4H-SiC (space group P63mc), Ti on Si's site next to interstitial H, on the quasi-cubic site of Si, net spin 0 μB at charge +1 and 1 μB at charge 0
functional: HSE06 + one-dimensional multiphonon theory
remark: one charge is never the lowest (negative U); from an extrapolated curve; other routes probably dominate; such values missed their lab check badly, and real capture can be far faster
direct MPE electron capture cross section at 300 K (initial charge +1): 7.8e-15 cm²
direct MPE electron capture cross section at 150 K (initial charge +1): 1.2e-14 cm²
direct MPE electron capture cross section at 450 K (initial charge +1): 7e-15 cm²
direct multiphonon rate coefficient for electron capture at T = 300 K into the defect with initial charge q = +1: 1.5e-07 cm³/s
activation energy of the electron capture cross-section near 300 K, charge state +1: -0.01 eV

baddeleyite (ZrO2), vanadium at the Zr position, charge -1, spin 1, about C1 symmetry, nucleus: Zr with 7 O at 2.08 to 2.27 Å, 3.42 Å from the atom with the most spin
functional: r2SCAN on HSE06 geometries
remark: hardly checked against measurements for such a metal; the isotropic part lacks core polarization; in a test radical the isotropic part was over 25% off the all-electron value
Zr-91 spin-dipolar hyperfine constant A_dip (A∥ = A_iso + 2A_dip): -0.26 MHz

beta-Si3N4, H_i–O_N pair, on the N site with 3 Si neighbours at a mean 1.73 Å, net spin 1 μB at charge -1 and 0 μB at charge -2, in a metastable form at charge -2
functional: HSE06 + one-dimensional multiphonon theory
remark: one charge is never the lowest (negative U); the pair isn't bound at some charges; such values missed their lab check badly, and real capture can be far faster
direct MPE electron capture cross section at 300 K (initial charge -1): 1.1e-21 cm²
direct MPE electron capture cross section at 150 K (initial charge -1): 1.4e-24 cm²
direct MPE electron capture cross section at 450 K (initial charge -1): 3.2e-20 cm²
direct multiphonon rate coefficient for electron capture at T = 300 K into the defect with initial charge q = -1: 1.5e-14 cm³/s
activation energy of the electron capture cross-section near 300 K, charge state -1: 0.24 eV

amorphous In-Ga-Zn oxide (In:Ga:Zn = 1:4:1), O atom (bonded to 2 Ga and 2 Zn; 3.53 Å from the defect) at interstitial H (charge -1; as a hydroxyl; nearest metals Ga at 2.4 Å, Ga at 2.4 Å, Ga at 2.5 Å, In at 2.6 Å and Ga at 2.8 Å)
functional: LAK on r2SCAN geometries
remark: such values missed their lab check; a learned potential made the glass; metals trap two of the electrons, and in HSE06 such forms are almost never as stable as charge +1; includes a lasting rearrangement of the glass
¹⁷O QCC (C_Q): 3.58 MHz

α-cristobalite SiO2(101) surface with 4.9 single silanol groups per nm², band of the Sn-O stretch of OH bonded to Sn (the lower in wavenumber of 2 such; one mode per cell) at the reacting site before the step Sn-O-H* + HfCl4 → Sn-O-HfCl3* + HCl (earlier: SnCl4 binds at O-H and loses Cl as HCl, then H2O replaces the grafted group's Cl with OH, releasing HCl (three times)), 1.6 nm² cell
functional: r2SCAN+rVV10
⟨d⟩ of the stretching bonds: 1.988 Å
Cartesian harmonic force constant k coupling the two atoms along their bond: 15.7 eV/Å²

BPSG with an atomic ratio B:P:Si = 3:2:14 (modeled as Si28B6P4O75), reaction Si-O + H2S → Si-SH + H-O of one molecule with one Si-O bond, at one 1.62 Å bond picked for a low transition state, with the attacked Si bonded to 4 O, and the leaving O to 2 Si at an angle of 144° to the bond
functional: r2SCAN+rVV10
remark: barely checked against measurements; the glass is a bond-switching model; probably about 0.2 eV too low, to judge by coupled cluster on molecules
relative TS energy ΔETS (w.r.t. the gas-phase reactant and guest-free glass): 1.14 eV
activation barrier ΔE‡ referenced to the molecule's most stable precursor state at the bond: 1.46 eV

the product complex of the gas-phase ligand exchange Pt(CH3)2(cod) + AlH(CH3)2 → PtH(CH3)(cod) + Al(CH3)3, singlet; cod: 1,5-cyclooctadiene
functional: ωB97X-D3(BJ)
Al–C distance (bond formed in the reaction): 1.98 Å
MBO of the Al–C bond that forms in the reaction: 1.01

gas-phase ion-pair formation e⁻ + AsH(NEtMe)2 → AsH(NEtMe)⁻ + NEtMe⁺ (rearranged) + e⁻
functional: ωB97M-V//ωB97X-D3(BJ)
remark: not checked against measurements
thermochemical onset at 0 K: 6.51 eV

clean (11-20) AlN, neutral Sn atom on Al's site, 1.07 nm² cell
functional: r2SCAN+rVV10
remark: its k-points omit Γ, so the gap may be too wide; the reference has a trapped carrier, so it depends on that one's depth
computed gap of the thin slab with its surface states (with Sn in the third atomic layer): 0.88 eV
computed gap of the thin slab with its surface states (with Sn in the fourth atomic layer): 0.65 eV

adsorbed gold atom on freestanding single-layer WS2 (2H phase) under a biaxial tensile strain of 2%
functional: rev-vdW-DF2
remark: not checked against measurements
E_form (neutral, fcc Au reference): 2.53 eV

bixbyite In2O3, N_O–Al_In pair, charge +2, spin 1/2, on the In site with 6 O at a mean 2.19 Å, about C1 symmetry, nucleus: In with 6 O at 2.10 to 2.28 Å, 3.18 Å from the atom with the most spin
functional: DD-PBE0 on HSE06 geometries
remark: the isotropic part lacks core polarization
isotropic part of the ¹¹⁵In hyperfine interaction: 45.7 MHz
axial component of the ¹¹⁵In hyperfine tensor, (A∥ − a_iso)/2: 4.56 MHz

H2O on Mo(321) with 3.6 preadsorbed N(CH3)2 per nm², 1.11 nm² cell
functional: r2SCAN+rVV10//rev-vdW-DF2
remark: the same calculation in rev-vdW-DF2 missed its lab check on clean surfaces
surface binding energy of the adsorbate, Eb (negative if bound): -0.63 eV
shift in adsorption energy vs. the clean surface (positive if weaker): 0.35 eV